At the HISS level, a C vacancy near the SiO2/4H-SiC(1-100) interface (4-fold Si-coordinated site in 4H-SiC, 3.7 Å away from interface 1) (remark: one site in one model; the same calculation in HSE06 missed its lab check) shows a transition level above valence band of 4H-SiC (+2/+1) of 1.68 eV, a transition level above valence band of 4H-SiC (+1/0) of 2.04 eV, a transition level above valence band of 4H-SiC (0/-1) of 3.16 eV and a transition level above valence band of 4H-SiC (-1/-2) of 3.20 eV.

According to PBE0-D3(BJ)/SMD//B3LYP-D4 with no outer waters and a literature proton hydration energy, the aqueous equilibrium [Co(C2H3O2)(H2O)5]²⁺ ⇌ [Co(C2H3O2)(OH)(H2O)4]⁺ + H⁺ (ligand, in any protonation state: acetate) (remark: the same calculation in ωB97M-V/SMD missed its lab check; the method's mean absolute error on like measurements is 4.1 log units) has a pKa at 25 °C of -0.4.

According to r²SCAN with half a core hole, an O atom (of a hydroxyl; neighbours In at 2.13 Å (which has 4 O), In at 2.39 Å (6 O), In at 2.57 Å (6 O); H at 0.968 Å; 0.97 Å from the defect) at interstitial H (charge +1; as a hydroxyl; nearest metals In at 2.6 Å, In at 2.8 Å, In at 2.8 Å, In at 3.0 Å and Ga at 3.1 Å) in amorphous In-Ga-Zn-O (In:Ga:Zn = 2:1:1) (broadening = 1 eV, energy calibrated to expt. ZnO peak) (remark: such values missed their lab check; a learned potential made the glass) has an onset of the O K-edge absorption (where the cross-section reaches 0.25 Mb) of 533.10 eV, a centroid of the O K-edge absorption (over 528 to 548 eV) of 539.41 eV, a peak energy of the O K-edge absorption (1st of 3 peaks) of 535.7 eV, a peak energy of the O K-edge absorption (2nd of 3 peaks) of 537.5 eV and a peak energy of the O K-edge absorption (3rd of 3 peaks) of 541.2 eV.

According to PBEsol ΔSCF on r²SCAN+rVV10 geometries, an F atom (bonded to Ti, and to Ru of the surface; F-Ti 1.93 Å, F-surface Ru 2.19 Å; one of 2 alike) of intact adsorbed TiF4 on pristine Ru(0001) (surface coverage 0.99 nm⁻²) (remark: its lab check passed, but had no case like this) has a core-level F 1s binding energy (from the Fermi level, calibrated to one measured line) of 683.76 eV.

At the DD-r²SCAN level, the titanium-magnesium pair (Ti(Hf)–Mg(Hf)) in monoclinic hafnium oxide (lowest-energy configuration for each charge state) (remark: its two charges lie on unlike sites or axes; not checked against measurements) shows a transition level above valence band (0/-2) of 1.75 eV, a pressure coefficient of the transition level's height above the valence band (0/-2) of 12 meV/GPa and a pressure coefficient of the transition level's depth below the conduction band (0/-2) of -4 meV/GPa.

According to r²SCAN+rVV10, the etch step (*NH)(*O)SiF2 + HF(g) → (*NH)SiF3 + *OH (HF breaking the Si-O back bond; once the site has reacted with 1 HF) on Si2N2O (amorphous, surface groups per nm²: 1.7 NH2, 3.4 OH, 3.4 NH) (at the Si (initially F 1.58/1.60 Å, O 1.62 Å, N 1.68 Å) where the 1.62 Å bond breaks, 1.18 nm² cell area) (remark: its edge-sharing tetrahedra may be unusually reactive; one patch of a glass that a learned potential made; one site of one small amorphous model; the surface is metastable, as it has a lower form) has a length of the new Si-F bond in the product of 1.63 Å and a length of the new O-H bond in the product of 0.97 Å.

According to LAK on r²SCAN geometries, an O atom (bonded to 2 In and 2 Zn; 2.96 Å from the defect) at an O vacancy holding one H (charge +1; as H on metal; the missing O was bonded to 1 Ga and 3 Zn; nearest metals Zn at 2.0 Å, Zn at 2.2 Å, Ga at 2.3 Å, Zn at 2.7 Å and Zn at 3.3 Å) in amorphous In-Ga-Zn-O (In:Ga:Zn = 2:1:2) (remark: such values missed their lab check; a learned potential made the glass) has a quadrupole coupling C_Q of ¹⁷O of 3.52 MHz.

According to rev-vdW-DF2, the band of the rock of NH2 bonded to Si (3 modes per cell) at the reacting site before the step N-H* + Mo(NtBu)2(NMe2)2 → N-Mo(NtBu)2(NMe2)* + HNMe2 on β-Si3N4(0001) with 6.0 NH2/nm² and 6.0 NH/nm² (supercell cross-section 1.5 nm²) (remark: such values missed their lab check in r2SCAN+rVV10) has a harmonic wavenumber (intensity-weighted mean) of 862 cm-1.

According to harmonic transition-state theory on optB88-vdW//rev-vdW-DF2, the bond scission of adsorbed Ni(CO)2 that gives Ni(CO)* and CO* on the Al-terminated (100) surface of NiAl (remark: the same calculation in rev-vdW-DF2 missed its lab check on barriers) has a log10 of the forward rate constant in s⁻¹ (200 °C) of 6.0, a log10 of the forward rate constant in s⁻¹ (300 °C) of 7.2, a log10 of the forward rate constant in s⁻¹ (400 °C) of 8.0 and a log10 of the backward rate constant in s⁻¹ (300 °C, per site at unit coverages) of 4.9.

At the r²SCAN ΔSCF on r²SCAN+rVV10 geometries level, a Cl atom (bonded to 2 La of the surface) of reacted Si2Cl6 (split into Cl4Si2 (on La and O) and 2 × Cl (on La)) on bare hexagonal La2O3(0001) (coverage 0.83 per nm²) (remark: not checked against measurements; other products may be lower; a little less sure, as it converged slowly) shows a core-level Cl 2p3/2 binding-energy shift (relative to Cl bonded to Si in gaseous Si2Cl6) of -4.30 eV and a final-state (screening) part of the Cl 2p3/2 shift (relative to Cl bonded to Si in gaseous Si2Cl6) of -1.34 eV.

At the harmonic transition-state theory on r²SCAN+rVV10//rev-vdW-DF2 level, CH2CHO* + O* → CH2CO* + OH* on Pt(111) (remark: the same calculation in rev-vdW-DF2 missed its lab check on barriers) shows a log10 of the forward rate constant in s⁻¹ (200 °C, per site at unit coverages) of 0.4, a log10 of the forward rate constant in s⁻¹ (300 °C, per site at unit coverages) of 2.7, a log10 of the forward rate constant in s⁻¹ (400 °C, per site at unit coverages) of 4.4 and a log10 of the backward rate constant in s⁻¹ (300 °C, per site at unit coverages) of -2.6.

At the HSE06 on r²SCAN geometries level, an O atom (neighbours Zn at 1.92 Å (which has 3 O), Zn at 1.99 Å (4 O), Zn at 2.00 Å (4 O), Zn at 2.06 Å (3 O); 2.91 Å from the defect) at an O vacancy holding two H (charge 0; as two H on metals; the missing O was bonded to 2 Ga and 1 Zn; nearest metals Ga at 1.8 Å, Zn at 2.0 Å, Ga at 2.8 Å, Zn at 3.2 Å and Zn at 3.3 Å) in amorphous GaZnO_x (Ga/Zn = 1/5) (remark: such values missed their lab check; a learned potential made the glass; includes a lasting rearrangement of the glass; the sign means little, as η is near 1) shows a quadrupole coupling C_Q of ¹⁷O of -2.26 MHz and a field-gradient asymmetry η of 0.98.

At the HSE06 at r²SCAN's lattice level, a vacancy of O next to interstitial H in HfSiO4 (space group I41/amd) (charge -2, C1 symmetry, local vibrational mode: the only one) shows a harmonic wavenumber (96-site cell, one k-point) of 1769 cm-1.

At the PBEsol on HSE06 geometries level, the carbon-silicon pair (C(i)–Si(C)) in carbon (C) (space group Fd-3m, no. 227) (charge +1, spin 1/2, about Cs symmetry, nucleus: C with 3 C at 1.52 to 1.53 Å and 1 Si at 1.76 Å, 4.04 Å from the atom with the most spin) shows an isotropic ¹³C hyperfine coupling a of 20.9 MHz, an axial ¹³C hyperfine coupling b (A∥ = a + 2b) of 3.41 MHz and a net spin on the atom (in its Voronoi cell) of 0.026 electrons.

At the rev-vdW-DF2//r²SCAN+rVV10 level, the reaction Al* + 3 F* + CH3CN(g) → AlF3(CH3CN)(g) at the added Al atom (originally bonded to 5 F) on (01-12) face of α-AlF3 after addition of one AlF3 formula unit (1.92 nm^2 surface supercell) (remark: not checked against measurements) shows an overall reaction energy per atom removed of 1.50 eV.

According to PBEsol on HSE06 geometries, an O vacancy (charge 0; 4.1 Å into the amorphous ZrO2 from the interface; nearest its centre are O at 1.7 Å, O at 2.1 Å and O at 2.1 Å) in a stack of amorphous ZrO2 on amorphous Al2O3 (remark: atoms' shifts narrowly missed their lab check; one small model of the interface; includes a wider rearrangement of the stack) has an initial-state O 1s binding-energy shift caused by the defect (one atom 2.6 Å from the defect's centre) of -0.06 eV, an initial-state O 1s binding-energy shift caused by the defect (one atom 2.8 Å from the defect's centre) of 0.01 eV, an initial-state O 1s binding-energy shift caused by the defect (one atom 3.2 Å from the defect's centre) of 0.01 eV, an initial-state O 1s binding-energy shift caused by the defect (one atom 3.3 Å from the defect's centre) of -0.02 eV, an initial-state O 1s binding-energy shift caused by the defect (one atom 3.4 Å from the defect's centre) of -0.24 eV and an initial-state O 1s binding-energy shift caused by the defect (one atom 3.5 Å from the defect's centre) of 0.07 eV.

At the r²SCAN+rVV10 level, the band of the O-H stretch of hydrogen-bonded OH bonded to two Al (the higher in wavenumber of 2 such; one mode per cell) on a-Al2O3 with 7.2 surface OH sites per nm² (supercell cross-section 1.1 nm²) (remark: not checked against measurements; one small patch, and a learned potential made the glass) shows an infrared intensity (per cell, field normal to the surface) of 72 km/mol.

At the r²SCAN with HSE06 band edges level, cerium on the aluminum site (Ce(Al)) in YAl3N4 (space group Cm, no. 8) (alloy with ordered site occupancy, 2a crystallographic site with 4 adjacent nitrogen atoms, 1.96 Å away on average) (remark: a charge may not be stable; not checked against measurements) shows a lowest stable charge of -1 e.

At the DFT-LDA level, halite-structure MgO with 1 B on the Mg sublattice and 1 N on the O sublattice, 16 formula units per cell (lowest-energy configuration found, zero stress, space group Cm, pseudocubic axes with a ≤ b ≤ c) (remark: the same calculation in r2SCAN+rVV10 missed its lab check) shows a soft-mode frequency along a of 416 cm-1, a soft-mode frequency along b of 442 cm-1, a soft-mode frequency along c of 442 cm-1, a soft-mode share of the ionic permittivity along a of 0.11, a soft-mode share of the ionic permittivity along b of 0.11 and a soft-mode share of the ionic permittivity along c of 0.11.

According to rev-vdW-DF2, an ordered monolayer of the phosphonic acid C6H2F5O3P (R-PO(OH)2 → RPO3H* + ½ H2, R = pentafluorophenyl) on pristine Cu(100) (2.63 × 10¹⁴ molecules/cm², 1 per cell) has a mean number of bonds to the surface of 4 per molecule and a mean bond length from the molecule's O to the surface's Cu of 2.22 Å.

At the r²SCAN ΔSCF on r²SCAN+rVV10 geometries level, an O atom (bonded to O, and to P of the surface) of intact adsorbed O2 on clean InP(110) surface (surface coverage 0.68 nm⁻²) (remark: not checked against measurements; a bond of the surface opens) shows an initial-state part of the O 1s shift (relative to O bonded to 2 H in gaseous H2O) of 2.19 eV.

According to HSE06 on r²SCAN geometries, an O atom (bonded to 2 Ga and 1 Zn; 3.56 Å from the defect) at interstitial H (charge -1; as a hydroxyl; nearest metals Ga at 2.4 Å, Zn at 2.5 Å, Zn at 3.1 Å, Ga at 3.1 Å and Zn at 3.2 Å) in amorphous GaZnO_x (Ga/Zn = 2/1) (remark: such values missed their lab check; a learned potential made the glass; it may ionize in a larger cell; metals trap two of the electrons) has a quadrupole coupling C_Q of ¹⁷O of 5.44 MHz.

According to r²SCAN+rVV10, the band of the bend of OH bonded to Si (mixed with the Si-O stretch of OH bonded to Si; motion of the slab's own bonds; 6 modes per cell) at the reacting site after the step O-SiMe3* + WF6 → O-WF5* + SiMe3F (earlier: SiMe3(NMe2) binds at O-H and loses NMe2 as HNMe2) on (101) surface of α-cristobalite SiO2 with 4.9 Q³ silanols/nm² (supercell cross-section 1.6 nm²) (remark: such values missed their lab check in r2SCAN+rVV10; the product may have lower forms) has a harmonic wavenumber of the band's lowest mode of 853 cm-1, a harmonic wavenumber of the band's highest mode of 901 cm-1, a harmonic wavenumber (as seen by a field normal to the surface) of 900 cm-1 and a harmonic wavenumber (as seen by a field parallel to the surface) of 874 cm-1.

At the ωB97M-V//r²SCAN+rVV10 level, the etch reaction ZrO2(s) + 4 CH3SH(g) → Zr(SCH3)4(g) + 2 H2O(g) of ZrO2 (bulk) (space group P21/c) (remark: only r2SCAN+rVV10 has a lab check's verdict) shows an overall reaction energy per atom removed of 3.83 eV.

According to DFT (r2SCAN), an O atom (bonded to 4 In; 4.00 Å from the defect) at interstitial H (charge -1; as H on metal; nearest metals In at 1.8 Å, In at 2.0 Å, In at 3.1 Å, In at 3.2 Å and In at 3.2 Å) in am-In2O3 (remark: such values missed their lab check; a learned potential made the glass; usually not the lowest form at this charge) has a quadrupole coupling C_Q of ¹⁷O of 3.09 MHz and a field-gradient asymmetry η of 0.64.

At the DFT (r2SCAN) level, silicon (space group Fd-3m) with a substitutional zinc concentration of 1.5×10²¹ atoms/cm³ (3.12 at.%) (periodically repeated neutral dopants, lattice constants fixed at the undoped r2SCAN values, no SOC) (remark: not checked against measurements) shows a shift on doping of the lowest level into which the valence band edge splits of -0.700 eV, a spectral weight of the lowest level into which the valence band edge splits of 20 %, a shift on doping of the second-lowest level into which the valence band edge splits of 0.453 eV and a spectral weight of the second-lowest level into which the valence band edge splits of 77 %.

At the PBE0-D3(BJ)//ωB97X-D3(BJ) level, the gas-phase dissociative ionization e⁻ + Ti(SiMe3)(OMe)3 → Ti(OMe)3 + SiMe3⁺ + 2 e⁻ (remark: not checked against measurements) shows a thermochemical threshold energy at 0 K of 8.19 eV.

According to LDA on r²SCAN+rVV10 geometries, a hexagonal wurtzite Al0.67Sc0.33N(0001) slab between the Ti-terminated (111) surfaces of two TiN electrodes shorted together (8 cation planes thick, ordered alloy with zigzag chains of the rarer cation, rock-salt TiN strained to fit the film, abrupt single-domain model, with Sc in place of all the outermost cations at its top interface, polarized away from the top interface) (remark: not checked against measurements; the electrode is strained by up to 5.6%; carriers spilled into the film in r2SCAN+rVV10, so barriers and fields reflect a pinned band edge, not the interface) has an out-of-plane electric field in the film (negative if it opposes the polarization) of 12.4 MV/cm.

At the ωB97M-V/SMD//B3LYP-D4 with 12 explicit outer waters level, the binding of the C2H4NO2⁻ anion to [Sc(C2H5NO2)(OH)(H2O)4]²⁺ yielding [Sc(C2H4NO2)2(H2O)3]⁺ + 2 H2O in water (ligand, in any protonation state: glycinate) (remark: this method missed its lab check; the method's mean absolute error on like measurements is 2.5 log units) shows a log10 of the binding constant at 25 °C of 6.0 and a standard Gibbs energy of reaction at 25 °C of -34.1 kJ/mol.

According to HSE06 on r²SCAN geometries, an O atom (bonded to 1 In and 2 Ga; 3.70 Å from the defect) at interstitial H (charge +1; as a hydroxyl; nearest metals Ga at 2.3 Å, Ga at 2.5 Å, In at 2.7 Å, In at 2.8 Å and Ga at 3.3 Å) in amorphous InGaO_x (In/Ga = 1/1) (remark: such values missed their lab check; a learned potential made the glass; includes a lasting rearrangement of the glass) has a quadrupole coupling C_Q of ¹⁷O of 4.10 MHz.

At the hybrid DFT (HSE06) level, interstitial palladium (Pd(i)) in MgZnO2 (space group Pmc21, no. 26) (atomically ordered alloy) shows a distance from the Pd atom to its nearest neighbour, O (charge +3) of 2.02 Å, a distance from the Pd atom to its nearest neighbour, O (charge +2) of 2.13 Å, a distance from the Pd atom to its nearest neighbour, O (charge +1) of 2.01 Å and a distance from the Pd atom to its nearest neighbour, O (charge 0) of 2.01 Å.

At the optB86b-vdW on r²SCAN geometries level, gold on the aluminum site (Au(Al)) in Ni2Al3 (space group P-3m1, no. 164) (most favorable crystallographically distinct site, rich conditions limited only by the pure elements or spontaneous vacancies, no other intermetallics or compounds included) (remark: not checked against measurements) shows a solution energy (Ni-rich, Au from bulk Au) of -0.01 eV and a solution energy (Al-rich, Au from bulk Au) of 1.02 eV.